We ran HISS+SOC on the (100) surface of SrLaAgSe3 (P2_1/m, #11) (22.9 Å thick film) and found that its VBM depth below vacuum is 5.94 eV.